Computed values

Compound	System	Functional	Remark	Surface energy (mean of both faces, relative to the equally strained crystal) [J/m²]	Energy relative to the bulk monoclinic (P21/c) phase without strain [meV per cation]	Energy of the equally strained crystal that it was cut from relative to the bulk monoclinic (P21/c) phase without strain [meV per cation]	Magnitude of the difference between its faces' vacuum levels [eV]
a free-standing (010) film of 6 cation layers cut from antipolar orthorhombic (Pbca) Hf0.5Zr0.5O2	indexed on a 10.0 × 5.2 × 5.1 Å cell, Hf and Zr in alternate planes, at -1.5% biaxial strain, bare	r2SCAN on r2SCAN+rVV10 geometries	not checked against measurements	1.90	554.7	67.1	0.21